Relaxed structures from a DFT study of an O vacancy holding one H in amorphous In-W oxide (In:W = 14:1)

They can include metastable forms and reference structures, such as a clean host or a free molecule. Learned potentials proposed many of the starting structures, and made any amorphous part.

A periodic cell (In56O96W4), relaxed in r2SCAN:
156
Lattice="12.7954 0 0 0 12.7954 0 0 0 12.7954" pbc="T T T"
O 0.286 8.173 0.131
O 1.709 1.55 0.348
O 7.185 2.381 0.256
O 9.878 9.993 0.522
O 8.16 12.389 0.549
O 3.801 9.94 0.642
O 0.374 4.76 0.697
In 1.446 9.958 0.675
O 5.222 12.749 0.704
In 11.15 8.384 0.849
In 1.42 6.619 1.114
O 11.076 0.226 1.195
O 4.146 2.755 1.258
O 5.561 7.025 1.272
In 0.388 0.218 1.354
In 5.113 4.753 1.363
O 9.852 6.574 1.365
In 1.872 3.291 1.486
O 7.355 4.978 1.465
In 6.871 0.865 1.632
O 2.928 5.201 1.631
In 7.813 10.557 1.678
In 11.448 3.835 1.758
O 1.992 11.625 1.794
O 9.581 2.55 1.941
In 7.675 7.028 1.905
O 12.279 10.329 1.959
O 2.152 8.358 2.098
In 4.338 8.499 2.13
In 4.148 11.521 2.061
O 0.026 2.397 2.296
O 8.299 8.852 2.74
O 5.771 10.215 2.674
In 10.094 0.474 2.923
In 8.074 3.689 2.858
O 11.589 8.18 2.916
O 8.1 12.514 3.132
O 3.582 0.363 3.283
O 6.559 2.183 3.318
In 4.345 2.294 3.354
O 5.041 4.562 3.508
O 11.453 4.897 3.467
In 10.346 6.605 3.455
O 0.177 12.742 3.49
O 2.419 3.221 3.646
W 11.705 9.995 3.605
In 2.976 5.333 3.73
O 10.511 11.295 3.795
O 1.187 6.492 3.936
O 3.339 10.159 3.899
O 3.854 7.299 3.968
O 8.345 6.473 4.051
In 1.997 11.998 4.122
In 1.99 8.451 4.283
In 12.752 1.825 4.356
O 0.471 10.122 4.509
O 10.68 1.426 4.664
In 5.295 10.145 4.848
O 8.509 3.681 4.877
In 8.136 8.623 4.877
O 10.367 8.998 4.903
O 6.119 8.201 5.035
O 5.544 12.273 4.962
In 7.583 12.427 5.14
In 12.692 5.561 5.251
In 6.584 2.938 5.449
In 5.187 6.387 5.392
O 0.231 3.511 5.54
O 1.612 1.073 5.62
O 4.554 2.267 5.593
O 10.76 6.357 5.575
In 2.418 3.047 5.846
O 3.18 5.01 5.828
O 7.448 10.469 5.775
O 12.601 8.02 6.046
In 8.895 5.405 6.067
O 2.788 11.7 6.145
O 6.343 4.845 6.225
O 7.877 1.371 6.292
In 4.375 0.34 6.439
In 9.999 2.048 6.498
O 2.278 8.872 6.496
W 10.95 8.21 6.575
O 8.91 7.715 6.675
O 4.685 10.303 6.955
O 10.376 4.014 7.14
O 0.578 5.556 7.301
O 4.61 6.632 7.431
W 2.821 10.281 7.411
O 11.929 1.451 7.511
O 10.917 9.765 7.469
In 1.164 0.603 7.647
In 12.466 3.688 7.719
In 2.608 5.737 7.735
O 1.655 2.918 7.825
In 6.655 10.754 7.909
O 5.874 12.768 7.901
O 8.168 5.363 8.06
O 11.017 7.124 8.181
O 8.443 11.833 8.226
O 3.337 0.84 8.279
In 5.886 4.875 8.33
O 1.464 11.286 8.306
O 6.628 8.84 8.53
In 7.6 1.049 8.565
O 9.471 1.921 8.652
In 8.048 7.363 8.656
O 6.628 3.029 8.976
O 3.829 4.389 9.038
In 4.769 7.966 9.02
O 3.399 9.674 9.029
In 10.041 10.794 9.066
In 9.417 4.016 9.2
O 2.685 6.929 9.452
In 11.416 1.223 9.635
In 2.619 2.505 9.62
O 11.653 3.424 9.733
O 9.432 8.604 9.688
In 4.755 0.196 9.773
O 0.896 0.974 9.776
O 6.304 6.43 9.756
O 11.625 11.883 9.874
W 11.171 7.364 10.02
O 12.317 8.753 9.978
O 9.937 5.834 10.197
O 5.666 11.122 10.223
In 1.016 11.741 10.526
O 6.811 0.827 10.552
O 12.575 6.26 10.564
In 1.408 7.939 10.819
O 4.332 2.06 10.893
In 3.287 5.306 10.91
O 1.789 3.84 11.018
O 9.127 11.064 10.951
In 6.363 2.955 11.13
O 8.394 3.84 11.15
O 4.685 8.297 11.068
O 3.231 12.285 11.185
O 1.913 9.896 11.32
O 10.336 1.035 11.431
In 12.593 4.31 11.419
In 4.076 10.252 11.376
In 7.199 11.808 11.552
In 8.731 9.072 11.716
O 10.485 7.688 11.775
In 5.905 6.904 11.859
O 5.165 4.861 11.972
O 2.485 6.733 12.138
In 9.275 5.594 12.227
In 10.684 11.866 12.272
O 7.877 7.168 12.385
O 0.068 11.646 12.426
In 9.246 2.335 12.535
O 10.722 4.026 12.582
O 7.013 9.917 12.591
In 3.649 1.097 12.664

A periodic cell (In56O96W4), relaxed in r2SCAN:
156
Lattice="12.7954 0 0 0 12.7954 0 0 0 12.7954" pbc="T T T"
O 0.275 8.189 0.127
O 7.061 2.406 0.159
O 1.736 1.545 0.385
O 8.177 12.478 0.532
O 3.81 9.943 0.638
O 9.843 10.059 0.554
O 0.294 4.749 0.723
In 1.463 9.951 0.653
In 11.144 8.457 0.844
O 5.261 12.777 0.767
In 1.386 6.618 1.079
O 11.131 0.221 1.188
O 4.171 2.78 1.283
O 9.883 6.691 1.281
O 5.596 6.994 1.271
In 0.418 0.189 1.366
In 5.213 4.72 1.403
In 1.877 3.303 1.489
O 7.485 4.957 1.497
In 11.396 3.639 1.641
O 2.898 5.206 1.602
In 6.928 0.984 1.659
In 7.812 10.611 1.698
O 9.393 2.293 1.844
O 1.998 11.605 1.797
In 7.707 7.043 1.898
O 12.279 10.318 1.966
O 2.159 8.348 2.073
In 4.352 8.477 2.096
In 4.16 11.521 2.078
O 0.047 2.414 2.349
O 8.294 8.874 2.735
O 5.746 10.176 2.683
In 10.063 0.426 2.882
O 11.605 8.159 2.913
In 8.422 3.805 2.977
O 8.061 12.456 3.124
O 10.459 4.527 3.179
O 3.566 0.375 3.279
O 6.582 2.297 3.326
In 4.359 2.289 3.362
In 10.39 6.557 3.398
O 5.011 4.678 3.543
O 0.169 12.746 3.505
O 2.445 3.239 3.634
W 11.691 9.977 3.608
In 2.928 5.364 3.692
O 10.493 11.276 3.797
O 1.097 6.507 3.923
O 3.31 10.2 3.919
O 8.374 6.469 4.04
O 3.812 7.323 3.956
In 1.991 12.022 4.133
In 1.991 8.485 4.237
In 12.692 1.835 4.399
O 0.437 10.096 4.536
O 10.629 1.428 4.63
In 8.117 8.589 4.848
In 5.282 10.118 4.845
O 10.385 8.972 4.91
O 6.099 8.167 5.013
O 5.529 12.256 4.955
O 8.549 3.623 5.063
In 7.572 12.379 5.144
In 5.175 6.343 5.336
In 6.579 2.924 5.432
O 0.187 3.639 5.496
O 10.852 6.311 5.467
O 1.554 1.115 5.605
O 4.524 2.273 5.591
In 0.092 5.771 5.561
In 2.391 3.062 5.81
O 3.021 5.068 5.812
O 7.429 10.424 5.774
In 8.979 5.418 6.088
O 6.306 4.816 6.213
O 12.612 7.983 6.17
O 2.735 11.75 6.176
O 7.837 1.321 6.28
In 4.373 0.339 6.437
In 9.915 2.134 6.433
O 2.268 8.89 6.468
O 8.926 7.666 6.63
W 10.921 8.218 6.597
O 4.655 10.332 6.937
O 10.412 4.053 7.179
O 4.618 6.588 7.411
W 2.805 10.282 7.407
O 11.924 1.457 7.472
O 10.889 9.774 7.458
In 1.166 0.586 7.632
O 0.599 5.548 7.557
In 12.465 3.635 7.719
O 1.666 2.914 7.804
In 2.665 5.67 7.807
In 6.622 10.75 7.93
O 5.853 12.759 7.9
O 8.184 5.362 8.068
O 10.913 7.096 8.167
O 8.418 11.824 8.205
O 3.321 0.833 8.284
In 5.9 4.869 8.305
O 1.447 11.275 8.321
In 7.587 1.048 8.54
O 6.588 8.809 8.455
O 9.451 1.943 8.606
In 8.022 7.36 8.639
O 6.566 2.999 8.928
In 4.751 7.933 9.014
O 3.388 9.653 9.012
O 3.843 4.354 9.091
In 10.003 10.805 9.067
In 9.458 4.038 9.219
O 2.744 6.916 9.479
In 11.386 1.205 9.593
In 2.581 2.49 9.633
O 9.382 8.621 9.648
O 11.638 3.405 9.733
O 6.299 6.415 9.748
In 4.741 0.195 9.771
O 0.875 0.967 9.762
O 12.391 8.68 9.819
O 11.61 11.868 9.855
W 11.137 7.399 10.023
O 5.673 11.118 10.212
O 9.974 5.842 10.299
O 6.794 0.832 10.523
In 1.014 11.731 10.516
O 12.548 6.294 10.621
In 1.402 7.926 10.783
O 4.291 2.054 10.901
O 1.751 3.842 11.028
In 3.282 5.28 10.96
O 9.099 11.078 10.951
In 6.294 2.976 11.066
O 8.345 3.842 11.097
O 4.728 8.311 11.062
O 3.244 12.281 11.206
O 1.92 9.881 11.301
O 10.303 1.012 11.387
In 12.546 4.335 11.405
In 4.082 10.247 11.37
In 7.179 11.849 11.575
O 10.529 7.929 11.701
In 8.696 9.111 11.723
In 5.909 6.888 11.851
O 5.167 4.86 11.997
O 2.478 6.747 12.131
In 9.191 5.516 12.289
In 10.682 11.877 12.269
O 7.886 7.181 12.351
O 0.075 11.625 12.412
In 9.114 2.252 12.455
O 10.649 3.935 12.528
O 6.998 9.968 12.624
In 3.685 1.094 12.699

A periodic cell (HIn56O95W4, charge +1), relaxed in r2SCAN:
156
Lattice="12.7954 0 0 0 12.7954 0 0 0 12.7954" pbc="T T T"
O 7.297 10.248 0.115
O 8.302 0.391 0.244
O 0.319 8.032 0.158
O 1.627 1.399 0.443
O 6.57 2.801 0.393
O 10.091 10.161 0.455
In 1.432 9.81 0.614
O 0.437 4.604 0.762
In 11.225 8.459 0.813
O 3.566 10.152 0.77
O 5.225 12.712 0.814
O 11.089 0.362 1.069
In 1.494 6.46 1.14
In 5.319 4.33 1.316
O 7.777 5.087 1.321
O 9.949 6.851 1.342
O 5.646 6.972 1.303
O 4 2.515 1.399
In 0.319 0.131 1.482
In 6.814 1.11 1.528
In 1.892 3.17 1.574
O 3.054 5.077 1.639
In 11.532 3.668 1.713
In 8.437 10.661 1.812
O 9.469 2.553 1.887
In 7.711 7.149 1.885
O 2.234 8.23 2.062
In 4.346 8.387 2.088
O 0.165 10.66 2.07
In 4.344 11.44 2.249
O 0.014 2.251 2.502
O 2.912 0.06 2.849
In 9.975 0.598 2.753
O 8.404 8.875 2.844
O 5.672 9.929 2.77
O 11.694 8.537 2.901
O 7.997 12.493 2.865
In 8.761 4.282 2.981
O 10.332 11.202 3.047
O 10.813 4.822 3.213
In 4.088 1.747 3.405
In 10.464 6.903 3.436
O 6.26 1.72 3.48
O 5.289 4.469 3.465
W 11.847 10.346 3.604
O 12.739 12.466 3.641
O 2.505 3.169 3.668
In 3.183 5.252 3.706
O 1.199 6.389 3.877
O 8.448 6.361 3.942
O 3.225 10.165 3.942
O 3.894 7.284 4.031
In 1.957 8.388 4.236
In 1.856 11.828 4.401
O 10.477 1.378 4.616
In 12.549 1.677 4.551
O 0.614 10 4.633
O 5.095 12.277 4.691
In 7.14 12.75 4.772
O 8.433 3.687 4.939
In 8.184 8.873 4.933
In 5.191 10.063 4.87
In 6.305 3.24 5.029
O 10.436 9.123 4.953
H 11.514 11.168 5.056
O 6.227 8.27 5.221
In 0.04 5.698 5.442
O 1.523 1.022 5.524
O 0.16 3.568 5.46
O 10.846 6.406 5.473
In 5.189 6.546 5.535
O 4.384 2.195 5.552
O 7.3 10.757 5.578
In 2.339 3.059 5.803
O 3.143 5.034 5.825
In 8.957 5.494 6.058
O 7.575 1.434 6.185
O 6.286 4.928 6.217
O 12.67 7.969 6.161
In 9.611 2.228 6.294
O 2.685 11.771 6.353
In 4.361 0.332 6.53
O 8.933 7.784 6.606
W 10.996 8.283 6.585
O 2.367 8.816 6.616
O 4.665 10.383 6.929
O 10.353 4.053 7.063
O 11.978 1.383 7.392
O 0.615 5.487 7.438
O 4.612 6.656 7.535
O 11.007 9.796 7.519
W 2.846 10.236 7.526
In 1.194 0.524 7.624
In 12.419 3.592 7.635
In 6.74 10.766 7.736
O 1.636 2.824 7.765
In 2.652 5.712 7.795
O 5.848 12.7 7.926
O 8.19 5.419 8.048
O 10.875 7.121 8.159
O 8.449 11.851 8.22
In 5.899 4.899 8.325
O 3.34 0.8 8.352
O 1.446 11.171 8.407
In 7.538 1.089 8.475
O 9.411 1.961 8.48
O 6.612 8.892 8.486
In 8.043 7.414 8.634
O 6.625 3.085 8.982
O 3.821 4.34 9.053
O 3.525 9.711 9.119
In 10.014 10.804 9.07
In 9.416 4.026 9.21
In 4.811 7.968 9.161
In 11.424 1.198 9.458
O 2.761 6.914 9.512
In 2.578 2.464 9.606
O 11.596 3.426 9.635
O 0.876 0.933 9.733
O 9.392 8.668 9.659
In 4.761 0.164 9.839
O 6.328 6.451 9.789
O 12.398 8.618 9.839
O 11.639 11.816 9.936
W 11.114 7.367 10.018
O 9.896 5.84 10.324
O 6.786 0.901 10.499
O 5.679 11.177 10.491
In 1.067 11.716 10.531
O 12.513 6.23 10.61
In 1.37 7.824 10.819
O 4.25 2.016 10.94
In 3.272 5.227 10.944
O 1.727 3.801 10.99
O 9.122 11.149 10.959
In 6.291 2.975 11.091
O 8.401 3.709 11.203
O 4.817 8.365 11.224
O 3.165 12.253 11.21
O 10.523 1.122 11.292
O 1.922 9.785 11.308
In 12.53 4.261 11.368
In 4.046 10.268 11.468
In 7.266 11.973 11.633
O 10.534 7.932 11.695
In 8.744 9.185 11.733
In 5.932 6.824 11.924
O 5.141 4.84 11.965
In 10.853 11.966 12.094
O 2.508 6.679 12.158
In 9.177 5.519 12.368
O 7.911 7.293 12.358
In 9.297 2.229 12.488
O 0.224 11.613 12.47
O 10.745 4.004 12.584
In 3.591 0.996 12.701

A periodic cell (HIn56O95W4, charge +1), relaxed in HSE06:
156
Lattice="12.7954 0 0 0 12.7954 0 0 0 12.7954" pbc="T T T"
O 7.353 10.285 0.127
O 8.257 0.467 0.213
O 0.329 8.028 0.175
O 6.483 2.834 0.406
O 10.121 10.155 0.449
O 1.619 1.364 0.49
In 1.436 9.795 0.608
O 0.457 4.596 0.772
In 11.238 8.451 0.802
O 3.548 10.15 0.767
O 5.185 12.742 0.858
O 11.068 0.329 1.069
In 1.515 6.451 1.11
In 5.21 4.316 1.297
O 7.859 5.099 1.31
O 9.969 6.873 1.343
O 5.676 6.991 1.294
O 3.937 2.51 1.4
In 0.29 0.106 1.479
In 6.789 1.135 1.515
In 1.861 3.15 1.6
In 11.542 3.692 1.708
O 3.041 5.077 1.667
In 8.494 10.667 1.817
O 9.502 2.566 1.879
In 7.741 7.146 1.864
O 2.266 8.197 2.056
In 4.364 8.363 2.103
O 0.188 10.66 2.064
In 4.32 11.428 2.241
O 12.777 2.251 2.504
In 9.981 0.619 2.757
O 8.371 8.886 2.835
O 5.626 9.925 2.775
O 8.019 12.51 2.847
O 2.938 0.044 2.907
O 11.683 8.553 2.891
In 8.786 4.293 2.976
O 10.349 11.207 3.052
O 10.821 4.839 3.198
In 4.074 1.749 3.4
O 5.253 4.444 3.433
In 10.485 6.909 3.433
O 6.239 1.713 3.469
W 11.861 10.347 3.59
O 12.748 12.456 3.636
O 2.49 3.165 3.676
In 3.168 5.249 3.732
O 1.206 6.412 3.939
O 8.481 6.377 3.943
O 3.905 7.263 4.044
O 3.213 10.158 3.97
In 1.972 8.39 4.217
In 1.852 11.823 4.423
In 12.549 1.679 4.544
O 10.483 1.39 4.62
O 0.612 9.982 4.617
O 5.127 12.264 4.732
In 7.149 12.745 4.749
O 8.399 3.713 4.924
In 8.182 8.862 4.916
In 5.189 10.073 4.868
In 6.273 3.262 4.988
O 10.449 9.124 4.953
H 11.533 11.159 5.04
O 6.225 8.284 5.217
O 1.49 1.014 5.537
O 4.371 2.181 5.538
O 0.155 3.564 5.467
In 0.058 5.701 5.484
O 10.875 6.419 5.468
In 5.189 6.577 5.562
O 7.326 10.753 5.561
In 2.327 3.042 5.807
O 3.1 5.014 5.837
In 9.005 5.499 6.05
O 7.586 1.412 6.167
O 6.203 4.906 6.219
O 12.654 7.988 6.228
In 9.576 2.239 6.277
O 2.704 11.786 6.36
In 4.381 0.339 6.54
O 8.933 7.78 6.585
W 10.982 8.297 6.586
O 2.358 8.85 6.639
O 4.668 10.377 6.924
O 10.354 4.037 7.037
O 11.995 1.37 7.432
O 0.617 5.455 7.461
O 4.595 6.667 7.54
O 10.962 9.799 7.521
W 2.864 10.252 7.531
In 1.206 0.529 7.639
In 12.417 3.564 7.63
In 6.759 10.764 7.691
O 1.64 2.803 7.766
In 2.65 5.704 7.799
O 5.854 12.685 7.936
O 8.197 5.426 8.017
O 10.84 7.131 8.165
O 8.439 11.844 8.241
In 5.894 4.896 8.326
O 3.363 0.806 8.362
O 1.476 11.193 8.415
In 7.533 1.086 8.473
O 9.387 1.978 8.461
O 6.618 8.902 8.465
In 8.041 7.419 8.614
O 6.63 3.107 9.013
O 3.818 4.342 9.046
O 3.543 9.717 9.112
In 10.009 10.814 9.074
In 9.407 4.024 9.203
In 4.824 7.976 9.155
In 11.448 1.195 9.469
O 2.755 6.911 9.504
In 2.587 2.461 9.602
O 11.586 3.421 9.624
O 0.892 0.927 9.744
O 9.378 8.655 9.67
O 6.333 6.458 9.766
O 12.389 8.588 9.828
In 4.761 0.155 9.853
O 11.639 11.812 9.927
W 11.096 7.364 10.012
O 9.896 5.829 10.326
O 6.78 0.898 10.483
In 1.081 11.719 10.535
O 12.493 6.233 10.611
O 5.664 11.199 10.563
In 1.363 7.818 10.797
O 4.243 2.003 10.949
In 3.265 5.229 10.92
O 1.72 3.805 10.964
O 9.138 11.145 10.966
In 6.304 2.958 11.105
O 8.419 3.686 11.222
O 4.828 8.362 11.212
O 3.157 12.244 11.218
O 10.554 1.108 11.295
In 12.532 4.27 11.339
O 1.917 9.769 11.306
In 4.036 10.256 11.474
In 7.293 11.983 11.624
O 10.538 7.939 11.684
In 8.758 9.187 11.744
In 5.942 6.829 11.916
O 5.115 4.873 11.96
O 2.485 6.663 12.127
In 10.878 11.95 12.077
O 7.919 7.292 12.346
In 9.185 5.508 12.365
In 9.353 2.227 12.485
O 0.221 11.604 12.458
O 10.777 4.011 12.577
In 3.568 0.99 12.699

A periodic cell (In56O96W4), relaxed in HSE06:
156
Lattice="12.7954 0 0 0 12.7954 0 0 0 12.7954" pbc="T T T"
O 7.11 2.368 0.136
O 0.279 8.18 0.129
O 1.74 1.556 0.433
O 9.887 10.022 0.509
In 1.462 9.94 0.649
O 3.81 9.938 0.639
O 8.094 12.397 0.556
O 0.312 4.755 0.702
O 5.205 0.026 0.82
In 11.148 8.417 0.824
In 1.406 6.617 1.053
O 11.137 0.187 1.203
O 4.16 2.812 1.302
O 9.857 6.673 1.289
O 5.593 7.009 1.259
In 0.423 0.178 1.366
In 5.188 4.748 1.437
In 1.872 3.313 1.526
In 6.917 0.975 1.645
In 11.41 3.691 1.637
O 7.407 4.946 1.59
O 2.876 5.218 1.642
In 7.75 10.578 1.673
O 9.419 2.303 1.83
O 1.988 11.591 1.778
In 7.705 7.018 1.884
O 12.294 10.295 1.965
O 2.168 8.335 2.063
In 4.35 8.47 2.083
In 4.124 11.521 2.075
O 0.031 2.464 2.368
O 8.243 8.868 2.717
O 5.712 10.182 2.677
In 10.071 0.433 2.884
O 11.569 8.152 2.894
In 8.427 3.784 2.965
O 8.079 12.491 3.128
O 10.442 4.546 3.162
O 3.554 0.361 3.295
O 6.547 2.279 3.318
In 4.34 2.265 3.359
In 10.372 6.564 3.407
O 0.21 12.787 3.494
O 2.455 3.246 3.649
O 4.992 4.726 3.576
W 11.69 9.962 3.589
In 2.924 5.38 3.725
O 10.532 11.279 3.783
O 3.288 10.22 3.93
O 1.114 6.533 3.988
O 3.82 7.345 3.961
O 8.383 6.508 4.067
In 2.005 8.496 4.226
In 1.994 12.042 4.159
In 12.689 1.852 4.399
O 0.42 10.078 4.519
O 10.634 1.43 4.637
In 8.107 8.594 4.839
In 5.262 10.121 4.834
O 10.388 8.979 4.904
O 8.516 3.649 5.042
O 6.097 8.188 5.04
O 5.521 12.243 4.978
In 7.551 12.405 5.114
In 5.184 6.356 5.338
In 6.562 2.94 5.408
O 0.182 3.647 5.503
O 10.86 6.32 5.471
O 1.529 1.124 5.624
O 4.52 2.256 5.584
In 0.094 5.778 5.592
O 7.444 10.448 5.748
In 2.383 3.06 5.816
O 2.997 5.056 5.831
In 9.009 5.413 6.079
O 6.246 4.792 6.233
O 12.591 7.997 6.203
O 2.752 11.776 6.192
O 7.829 1.329 6.27
In 9.919 2.105 6.446
In 4.388 0.346 6.459
O 2.247 8.935 6.464
O 8.933 7.686 6.629
W 10.907 8.239 6.591
O 4.651 10.324 6.924
O 10.405 4.024 7.169
O 4.608 6.609 7.405
W 2.813 10.297 7.405
O 11.917 1.453 7.492
O 10.864 9.778 7.461
In 1.17 0.599 7.646
O 0.608 5.522 7.568
In 12.465 3.619 7.72
O 1.664 2.894 7.806
In 2.672 5.679 7.808
In 6.649 10.74 7.853
O 5.857 12.732 7.914
O 8.19 5.377 8.034
O 10.921 7.112 8.16
O 8.414 11.814 8.227
O 3.347 0.845 8.305
In 5.899 4.868 8.309
O 1.473 11.295 8.326
In 7.578 1.038 8.539
O 6.603 8.831 8.467
O 9.437 1.933 8.605
In 8.024 7.369 8.623
O 6.596 3.02 8.961
In 4.766 7.941 9.006
O 3.39 9.645 8.989
O 3.849 4.362 9.08
In 10.014 10.823 9.07
In 9.432 4.022 9.193
O 2.744 6.912 9.476
In 11.392 1.207 9.607
In 2.604 2.491 9.62
O 11.646 3.388 9.732
O 6.309 6.423 9.724
O 9.397 8.594 9.666
In 4.742 0.18 9.794
O 0.886 0.967 9.763
O 11.613 11.883 9.845
O 12.368 8.678 9.862
W 11.146 7.377 10
O 9.996 5.811 10.228
O 5.643 11.124 10.269
O 6.796 0.808 10.511
In 1.042 11.752 10.525
O 12.553 6.282 10.589
In 1.413 7.922 10.77
O 4.305 2.05 10.91
In 3.292 5.274 10.947
O 1.768 3.838 11.003
O 9.128 11.063 10.955
In 6.319 2.955 11.076
O 8.372 3.86 11.103
O 4.728 8.299 11.051
O 3.228 12.286 11.219
O 1.921 9.871 11.302
O 10.31 1.011 11.406
In 12.573 4.331 11.381
In 4.075 10.234 11.383
In 7.207 11.813 11.54
O 10.508 7.8 11.71
In 8.729 9.084 11.721
In 5.912 6.882 11.838
O 5.158 4.875 12.006
O 2.466 6.727 12.106
In 9.265 5.572 12.219
O 7.882 7.146 12.343
In 10.707 11.867 12.269
In 9.157 2.3 12.447
O 0.081 11.639 12.398
O 10.677 3.971 12.524
O 7.025 9.921 12.585
In 3.67 1.118 12.7

A periodic cell (In56O96W4), relaxed in r2SCAN:
156
Lattice="12.7954 0 0 0 12.7954 0 0 0 12.7954" pbc="T T T"
O 0.307 8.199 0.006
O 8.325 0.305 0.137
O 7.324 10.173 0.112
O 1.692 1.463 0.328
O 6.468 2.725 0.34
O 0.598 4.47 0.359
In 1.383 9.899 0.584
O 10.171 9.938 0.557
O 3.499 10.22 0.788
O 5.277 12.731 0.836
In 11.24 8.053 0.863
O 10.998 0.31 1.109
In 1.341 6.52 1.129
O 3.967 2.602 1.336
In 5.343 4.326 1.317
O 5.545 7 1.307
In 0.26 0.409 1.356
O 9.63 6.697 1.433
In 6.952 1.113 1.527
In 1.912 3.232 1.484
O 7.428 5.016 1.579
In 11.725 4.251 1.652
O 2.906 5.175 1.705
In 8.48 10.604 1.794
O 8.945 2.257 1.899
O 12.194 6.307 1.937
In 7.595 7.105 1.979
In 4.201 8.373 2.046
O 2.1 8.304 2.111
O 0.008 10.471 2.107
O 12.738 2.513 2.306
In 4.354 11.505 2.275
In 9.963 0.601 2.828
O 5.493 9.872 2.799
O 8.004 12.398 2.841
O 3 0.167 2.869
O 8.215 8.899 2.871
In 8.57 4.018 2.96
O 11.387 8.523 2.983
O 10.541 4.459 3.311
O 10.33 11.293 3.333
In 4.122 1.924 3.356
In 10.517 6.573 3.394
O 0.053 12.728 3.406
O 6.283 1.665 3.508
O 5.092 4.241 3.487
W 11.76 10.215 3.529
O 2.386 3.166 3.663
In 3.09 5.278 3.749
O 3.9 7.311 4.031
O 3.029 10.236 4.037
O 1.272 6.491 4.145
O 8.445 6.516 4.14
In 12.606 1.917 4.338
In 1.95 8.445 4.329
In 1.793 12.002 4.362
O 10.564 1.439 4.61
O 5.102 12.181 4.673
In 7.136 12.667 4.742
O 0.266 10.293 4.783
In 8.167 8.722 4.943
In 5.136 10.004 4.876
O 8.332 3.674 4.998
In 6.253 3.168 5.098
O 10.408 9.295 5.097
O 6.179 8.257 5.367
O 1.417 1.085 5.5
O 0.144 3.667 5.493
O 10.868 6.44 5.474
O 4.35 2.126 5.565
In 0.081 5.81 5.641
In 5.105 6.541 5.588
O 7.303 10.689 5.571
In 2.341 3.048 5.807
O 3.103 5.026 5.875
In 8.987 5.499 6.031
O 7.64 1.319 6.182
O 6.078 4.852 6.24
O 12.664 8.03 6.162
In 9.631 2.201 6.284
O 2.579 11.834 6.365
In 4.365 0.239 6.499
W 10.985 8.366 6.61
O 2.304 8.856 6.596
O 8.995 7.868 6.728
O 4.599 10.453 6.912
O 10.299 4.036 7.08
O 11.949 1.371 7.432
W 2.788 10.269 7.526
In 1.165 0.534 7.591
O 0.592 5.465 7.609
O 4.538 6.696 7.574
O 11.12 9.806 7.641
O 1.633 2.797 7.749
In 12.388 3.557 7.654
In 6.774 10.702 7.677
O 8.086 5.452 7.93
In 2.645 5.667 7.865
O 5.878 12.644 7.893
O 10.973 7.113 8.164
O 3.371 0.762 8.335
In 5.886 4.903 8.343
O 8.473 11.745 8.305
In 7.585 0.979 8.449
O 1.396 11.16 8.419
O 9.424 1.889 8.482
O 6.619 8.877 8.523
In 8.052 7.38 8.718
O 6.839 3.15 8.994
O 3.881 4.339 9.065
O 3.496 9.713 9.091
In 9.21 3.96 9.154
In 4.802 7.991 9.178
In 10.046 10.71 9.172
In 11.403 1.159 9.474
In 2.652 2.433 9.547
O 11.513 3.377 9.621
O 2.699 6.919 9.554
O 0.887 0.93 9.711
In 4.79 0.123 9.812
O 6.301 6.451 9.809
O 9.417 8.618 9.76
W 11.122 7.232 10.007
O 11.654 11.795 10.019
O 9.693 5.828 10.134
O 12.226 8.653 10.051
O 6.804 0.847 10.442
O 12.457 6.102 10.535
O 5.67 11.137 10.502
In 1.071 11.773 10.558
O 1.731 3.813 10.759
In 1.35 7.892 10.849
O 4.309 2.002 10.889
In 3.212 5.243 10.982
In 6.326 2.926 11.075
O 9.186 11.059 11.058
O 4.749 8.381 11.234
O 3.19 12.287 11.211
O 8.407 3.674 11.264
In 12.529 4.089 11.281
O 1.912 9.868 11.261
O 10.682 1.138 11.387
In 4.025 10.296 11.495
In 7.279 11.892 11.608
O 10.436 7.509 11.803
In 8.809 9.059 11.832
In 5.838 6.827 11.945
O 5.078 4.846 11.979
O 2.478 6.73 12.196
In 10.847 11.911 12.15
In 9.166 5.564 12.256
O 7.81 7.213 12.369
In 9.363 2.192 12.532
O 0.261 11.681 12.567
In 3.685 1.025 12.692
O 10.664 4.042 12.651
